{"formula": "amorphous Al2O3 on monolayer MoS2", "case": "O dangling bond (backed by two Al) (charge +1; 0.1 Å into the amorphous Al2O3 from the interface; nearest its centre are O at 0.0 Å, S at 1.5 Å and Al at 1.9 Å) in a stack", "xc": "PBEsol on HSE06+D3(BJ) geometries", "remark": "atoms' shifts narrowly missed their lab check; one small model of the interface; includes a wider rearrangement of the stack; atoms move off their sites; the defect has rebonded away from its first site", "initial-state Al 2p binding energy shift due to the defect, for a single atom 3.5 Å from the defect centre [eV]": 0.48, "initial-state O 1s binding energy shift due to the defect, for a single atom 3.5 Å from the defect centre [eV]": 0.02, "initial-state Mo 3d binding energy shift due to the defect, for a single atom 3.6 Å from the defect centre [eV]": 0.24, "initial-state O 1s binding energy shift due to the defect, for a single atom 3.6 Å from the defect centre [eV]": 0.31}